Computed values

According to HSE, a vacant N site near the interface of SiO2 on Si3N4 (a-Si3N4 side, 1.8 Å from interface 1, site with 3 Si nearest neighbors) (remark: one site in one model; the defect moves or rebonds away from this site; this method missed its lab check) has a thermodynamic transition level ε(+1/-1) relative to the valence band maximum of amorphous Si3N4 of 2.40 eV, a (+1/-1) charge transition level below the CBM of amorphous Si3N4 of 2.04 eV, a thermodynamic transition level ε(+1/-1) relative to the valence band maximum of amorphous SiO2 of 4.82 eV and a (+1/-1) charge transition level below the CBM of amorphous SiO2 of 2.65 eV.